DFT results

GeSi₂ (100) in I4₁/amd, No. 141, 7.8 Å film with H-terminated surfaces; HSE12s; ionization potential (IP): 5.0 eV
ZnSe in R3m, (11-20) surface, 10.0 Å film; r2SCAN; ionization potential (IP): 6.0 eV; vs experimental value: ZnSe (F-43m): ionisation energy = 6.7 eV (approximate)
Tl₂ZrBr₆ (110) in C2/m, No. 12, 11.9 Å thick; PBEsol (remark: doubtful: the cells may differ in a second way, such as a distortion that only some of them made, so their differences needn't come from the stated change); ionization potential (IP): 6.6 eV
In4AlPAs4 in I-4m2, (100) surface, 6.3 Å film; HSE06; ionization potential (IP): 5.4 eV
Ga₂Al₃As₅ (010) in Cm, No. 8, 4.0 Å thick; HSE06; ionization potential (IP): 6.0 eV
SrTlO₂Br (010) in P2₁/m, No. 11, 4.4 Å thick; HSE03; ionization potential (IP): 6.6 eV
CsAu2P in Cmcm, (010) surface, 21.6 Å film; rev-vdW-DF2; ionization potential (IP): 3.4 eV
LaAgOSe (100) in P4/nmm, No. 129, 6.1 Å thick; HSE06; ionization potential (IP): 4.0 eV
Ga₄N₃P, film, in (112̄0) orientation,, ~8 Å thick, indexed on the ordered crystal's axes, outermost P replaced by As; r2SCAN; ionization potential (IP): 5.0 eV
LaTl₅Te₄ (010) in C2/m, No. 12, 9.2 Å thick; PBEsol; ionization potential (IP): 4.3 eV
TlCu3Se2 in C2/m, (110) surface, 11.1 Å film; r2SCAN; ionization potential (IP): 4.5 eV
InAl3P2Sb2 in R3m, (11-20) surface, 10.5 Å film; vdW-DF2; ionization potential (IP): 5.3 eV